According to PBEsol, an ordered alloy with Sn substituting for 1 of 2 Ge atoms in Ge (space group No. 227) (neutral GeSn cell of symmetry F-43m, in shear on (111) along [11-2], other stresses relaxed) has a true shear stress (at 21% shear strain) of 3.09 GPa, a true shear stress (at 24.5% shear strain) of 3.00 GPa and a true shear stress (at 28% shear strain) of 2.85 GPa.
At the LDA level, rutile TiO2 with 1 Al for Ti and 1 interstitial H in 8 formula units (lowest arrangement found, (101) film clamped to the lattice of SnO2, space group P1, the ideal rutile cell's axes) (remark: not checked against measurements; for one orientation of the dopants; the cell is polar, so this may be a frozen ferroelectric's response; undoped rutile TiO2 comes out much too soft; includes local shifts around the defects) shows an ionic polarization from formal charges of 21.5 μC/cm².
At the optB88-vdW//r2SCAN+rVV10 level, the reaction N-H* + Mo(NtBu)2(NMe2)2 → N-Mo(NtBu)2(NMe2)* + HNMe2 (Mo(NtBu)2(NMe2)2 = bis(tert-butylimido)bis(dimethylamido)molybdenum) at a full inhibitor layer of acetylacetone (enol) (bound by Hacac + NH2* → C5H7O2* + NH3; 3.4 per nm²) on NH2/NH-terminated amorphous Si3N4 (4.3 NH2/nm², 4.3 NH/nm²) (1.16 nm² cell) (remark: not checked against measurements; crowded by its periodic images; from a constrained structure, not a true saddle; its edge-sharing tetrahedra may be unusually reactive; one patch of a glass that a learned potential made; the slab has a lower form) shows an activation barrier (from the adsorbed state) of 7.56 eV.
According to HSE06, Pd3In (space group No. 221) (r2SCAN structure) has a mean Fermi velocity of 7.92 ×10⁵ m/s.
At the ωB97M-V//ωB97X-D3(BJ) level, the gas-phase dissociation Ni(CO)2(SMe2) → Ni(CO)2 + Me2S (remark: not checked against measurements) shows a bond dissociation energy at 0 K of 1.07 eV.
At the rev-vdW-DF2//r2SCAN+rVV10 level, ethanol adsorbed on amorphous Al2O3 with 7.2 OH/nm² (1.11 nm² cell) (remark: not checked against measurements; one patch of a glass that a learned potential made; the slab has a lower form) shows a molecular adsorption energy (negative if bound) of -1.04 eV.
At the harmonic transition-state theory on RPBE//rev-vdW-DF2 level, C2H6(ads) → C2H5(ads) + H(ads) on the Ir(211) surface (remark: the reactant is unbound in this method, so this means little) shows a log10 of the forward rate constant in s⁻¹ (200 °C) of 9.7, a log10 of the forward rate constant in s⁻¹ (300 °C) of 10.1 and a log10 of the forward rate constant in s⁻¹ (400 °C) of 10.5.
At the CCSD(T)//ωB97X-D3(BJ) level, electron-impact cracking of OsI2 gas to OsI⁺ + I + 2e⁻ (remark: not checked against measurements; includes a large, rough spin-orbit shift) shows a thermochemical threshold energy at 0 K of 11.11 eV.